We ran DFT-LDA on a neutral Ni-on-Pd antisite (Ni_{Pd}) (next to 4 Fe, 3 Ni, 3 Pd and 2 Pt) in Ni5Pd3PtFe3 [Pm] (24-atom cell, μi = μi(pure element)) (remark: doubtful: it includes the strain energy of another functional's geometry) and found that its formation energy E_f is 0.41 eV.
We ran DFT (PBEsol) on a neutral Xe interstitial (Xe_{i}) in VRb2Br6 [Fm-3m] (36-atom supercell) and found that its largest displacement magnitude among host-lattice atoms is 2.982 Å.
When the (001) surface of Sc3GeTe2 [Fddd] (12.0 Å film) is calculated with HISS, the density of states within about 0.2 eV of the Fermi energy is 0.478 states/eV per atom.
We ran rev-vdW-DF2 on S on the O site (S_{O}) in MgBa3O [Pm-3m] (1/8 substitution) and found that its density of states within about 0.4 eV of the Fermi energy is 0.878 states/eV per atom.
We ran HSEsol on Y6P5As(010) [C2/m] (6.0 Å thin film) and found that its electron work function is 3.88 eV.
We ran PBEsol+SOC on a neutral Br-site vacancy (V_{Br}) (site 2 of 2) in PdTl2ClBr3 [Amm2] (28-atom supercell) and found that its total spin magnetic moment of the cell is 0.994 μ_B, its largest local spin magnetic moment μ_spin is 0.584 μ_B and its maximum absolute local orbital moment is 0.209 μ_B.
We ran SG4 on a (100)-oriented film of Cu3Pd (~7 Å thick, outermost Cu replaced by Zn) and found that its density of states within about 0.2 eV of the Fermi energy is 0.463 states/eV per atom.
When Ga4YMg2(001) [C2/c] (11.5 Å thin film) is calculated with DFT (PBEsol), the electron work function is 4.00 eV.
When ordered Si0.5Ge2.5C2 [Cm] is calculated with PET-OMat-S (machine-learned potential), the B0 is 139 GPa.
When CuNiZr4(101) [P4/mcc] (6.0 Å thin film) is calculated with r2SCAN meta-GGA, the electron work function is 3.53 eV.
When a neutral Pb-on-Sn antisite (Pb_{Sn}) in a sheet of SnPbSe2 (36-atom cell, μi = μi(pure element)) is calculated with HSE06 hybrid DFT (remark: doubtful: it includes the strain energy of another functional's geometry), the formation energy E_f is -0.19 eV.
We ran BEEF-vdW on a neutral Fe-site vacancy (V_{Fe}) in AuFeSc2 [P4/mmm] (32-atom supercell) and found that its density of states within about 0.4 eV of the Fermi energy is 0.636 states/eV per atom.
We ran HSE06 hybrid DFT on WMnBaO6(11-20) [P312] (10.2 Å thin film) and found that its ionization potential is 7.14 eV.
We ran vdW-DF3-opt2 on the (100) surface of In5N2P2Sb [I-4m2] (5.9 Å film) (remark: doubtful: it includes the strain energy of another functional's geometry) and found that its specific surface energy is 0.72 J/m2.
We ran HSE06+D3 on an isolated sheet of CaHI [P4/nmm] (2 ML) and found that its computed energy gap is 4.70 eV.
Measurements on undoped In2O3 (corundum type, R-3c) find a band gap of 3.0 eV (approximate). We ran DFT (PBEsol) on Au on the In site (Au_{In}) in rh-In2O3 (3.57% Au substitution) (remark: doubtful: the moment doesn't fit the electron count, so bands are partly filled on this k-mesh) and found that its computed largest gap near EF is 1.025 eV and its computed gap between the highest occupied and lowest unoccupied levels is 0.000 eV.
When a neutral Sn-site vacancy (V_{Sn}) (5-fold site) in Sn3Mg4Ba2Ge [P-4m2] (30-atom cell, μi = μi(pure element)) is calculated with DFT (PBEsol), the formation energy E_f is 1.88 eV.
We ran r2SCAN meta-GGA on Pd on the Pt site (Pd_{Pt}) in PtTa [P4/nmm] (1/16 substitution) and found that its a-axis lattice constant is 3.341 Å, its c-axis length is 5.977 Å, its mean dopant-site bond length (CN = 14) is 2.963 Å and its volume change per atom is -0.122 %.
We ran DFT (PBEsol) on a neutral Al-site vacancy (V_{Al}) (4-fold site) in ordered BaIn2.5Al1.5 [P-4m2] (30-atom cell, μi = μi(pure element)) and found that its formation energy E_f is 0.88 eV.
We ran DFT (PBEsol) on the (110) surface of Au5Cu3 [P4/mmm] (6.0 Å film) and found that its specific surface energy is 1.38 J/m2.
When Bi on the Ti site (Bi_{Ti}) (8-fold site) in Sn3Ti5 [P6_3/mcm] (1/20 substitution) is calculated with r2SCAN meta-GGA, the a-axis lattice constant is 8.127 Å, the c-axis length is 5.450 Å, the mean dopant-site bond length (CN = 8) is 2.932 Å and the volume change per atom is 2.662 %.
When double perovskite CoCa2TeO6 is calculated with r2SCAN meta-GGA (remark: doubtful: the cell isn't fully relaxed), the conduction-band effective mass is 2.16 m_0.
When a (110)-oriented film of InCu2Zr (~9 Å thick, outermost Cu replaced by Co) is calculated with r2SCAN meta-GGA (remark: doubtful), the largest local spin magnetic moment μ_spin is 1.583 μ_B.
When Ag3AuZn [Cm] is calculated with MS-B86bl, the density of states within about 0.4 eV of the Fermi energy is 0.273 states/eV per atom.
We ran DFT-LDA on a neutral Ge-site vacancy (V_{Ge}) (site 2 of 6) in Ge2SiC [Pm] (24-atom cell, μi = μi(pure element)) (remark: doubtful: it includes the strain energy of another functional's geometry) and found that its formation energy E_f is 0.71 eV.
When Ga10AgLa2 [C2/m] is calculated with r2SCAN meta-GGA, the density of states within about 0.4 eV of the Fermi energy is 0.272 states/eV per atom.
We ran r2SCAN meta-GGA on BiYO3 [R3c] and found that its enthalpy of formation is -2.59 eV/atom.
When Zr on the Nb site (Zr_{Nb}) in Nb2HfC3 [P-3m1] (1/8 substitution) is calculated with r²SCAN+SOC, the substitution energy is -0.76 eV.
We ran HSE06 hybrid DFT on NiCsBr3(11-20) [P6_3/mmc] (11.1 Å thin film) and found that its average nearest-neighbor distance is 2.764 Å, its film thickness measured between the outermost atomic centers is 11.03 Å and its shortest nearest-neighbor distance is 2.503 Å.
When AlInTe3 [Cmc2_1] is calculated with r²SCAN+D3(BJ), the V/N is 32.4 Å3/atom.
When a neutral In vacancy (site 1 of 3) in Ba2Zn3In4Sn [P-4m2] (30-atom cell, from the pure elements) is calculated with DFT (PBEsol), the formation energy E_f is 1.39 eV.
When Al4Ti2Hf(101) [I4/mmm] (12.4 Å thin film) is calculated with r²SCAN+SOC, the electron work function is 4.49 eV.